{"formula": "Sc2MgIr4Ga", "sg": "P4/mmm", "xc": "PBEsol+SOC", "resistivity temperature coefficient α at 300 K [% per K]": 0.36, "ρ(77 K) [uOhm cm]": 1.4, "8 nm wire resistivity at 300 K along the best of three axes [uOhm cm]": 24, "current-weighted electron mean free path at 300 K [nm]": 20, "transport relaxation time τ_tr (Drude model, 300 K) [fs]": 28, "κ_el at 300 K from the Wiedemann–Franz relation [W m-1 K-1]": 88}
{"formula": "tetragonal SrIrGa6 intermetallic", "sg": "#123", "xc": "DFT-r2SCAN", "resistivity temperature coefficient α at 300 K [% per K]": 0.35, "ρ(77 K) [uOhm cm]": 4.3, "8 nm wire resistivity at 300 K along the best of three axes [uOhm cm]": 31, "current-weighted electron mean free path at 300 K [nm]": 7.2, "transport relaxation time τ_tr (Drude model, 300 K) [fs]": 7.8, "κ_el at 300 K from the Wiedemann–Franz relation [W m-1 K-1]": 32}
{"formula": "tetragonal Zr2Sb (zirconium antimonide)", "sg": "#139", "xc": "DFT-r2SCAN", "resistivity temperature coefficient α at 300 K [% per K]": 0.36, "ρ(77 K) [uOhm cm]": 6.2, "8 nm wire resistivity at 300 K along the best of three axes [uOhm cm]": 48, "current-weighted electron mean free path at 300 K [nm]": 5.4, "transport relaxation time τ_tr (Drude model, 300 K) [fs]": 9.9, "κ_el at 300 K from the Wiedemann–Franz relation [W m-1 K-1]": 20}
{"formula": "LaRh2Zn4", "sg": "P42/mnm", "xc": "DFT-r2SCAN", "resistivity temperature coefficient α at 300 K [% per K]": 0.35, "ρ(77 K) [uOhm cm]": 4.1, "8 nm wire resistivity at 300 K along the best of three axes [uOhm cm]": 25, "current-weighted electron mean free path at 300 K [nm]": 8.0, "transport relaxation time τ_tr (Drude model, 300 K) [fs]": 11, "κ_el at 300 K from the Wiedemann–Franz relation [W m-1 K-1]": 36}
{"formula": "hexagonal Zr5Rh3 intermetallic", "sg": "#193", "xc": "DFT-r2SCAN", "resistivity temperature coefficient α at 300 K [% per K]": 0.34, "ρ(77 K) [uOhm cm]": 38, "8 nm wire resistivity at 300 K along the best of three axes [uOhm cm]": 100, "current-weighted electron mean free path at 300 K [nm]": 1.1, "transport relaxation time τ_tr (Drude model, 300 K) [fs]": 3.5, "κ_el at 300 K from the Wiedemann–Franz relation [W m-1 K-1]": 4.2}
{"formula": "rhombohedral Sn5Te6 (tin telluride)", "sg": "#166", "xc": "PBEsol+SOC", "resistivity temperature coefficient α at 300 K [% per K]": 0.34, "ρ(77 K) [uOhm cm]": 17, "8 nm wire resistivity at 300 K along the best of three axes [uOhm cm]": 110, "current-weighted electron mean free path at 300 K [nm]": 4.1, "transport relaxation time τ_tr (Drude model, 300 K) [fs]": 7.4, "κ_el at 300 K from the Wiedemann–Franz relation [W m-1 K-1]": 9.6}
{"formula": "cubic HoRuGa3 intermetallic", "sg": "#221", "xc": "DFT-r2SCAN", "resistivity temperature coefficient α at 300 K [% per K]": 0.35, "ρ(77 K) [uOhm cm]": 6.4, "8 nm wire resistivity at 300 K along the best of three axes [uOhm cm]": 67, "current-weighted electron mean free path at 300 K [nm]": 6.4, "transport relaxation time τ_tr (Drude model, 300 K) [fs]": 11, "κ_el at 300 K from the Wiedemann–Franz relation [W m-1 K-1]": 21}
{"formula": "BaPd2In3", "sg": "Cmcm", "xc": "DFT-r2SCAN", "resistivity temperature coefficient α at 300 K [% per K]": 0.34, "ρ(77 K) [uOhm cm]": 9.0, "8 nm wire resistivity at 300 K along the best of three axes [uOhm cm]": 63, "current-weighted electron mean free path at 300 K [nm]": 5.4, "transport relaxation time τ_tr (Drude model, 300 K) [fs]": 9.0, "κ_el at 300 K from the Wiedemann–Franz relation [W m-1 K-1]": 17}